Computed values

According to r2SCAN+rVV10, AlGaAs2 (112) [zincblende (110)]/CdCN2 (11-20) has a work of interfacial separation of 1.20 J/m², a shortest distance across the interface of 1.91 Å and an interfacial dipole of 1.29 eV.